Ba₂In₃Ge₂ (C2/m) by r2SCAN => worst-axis ρ0λ 33.4 ×10⁻¹⁶ Ω m²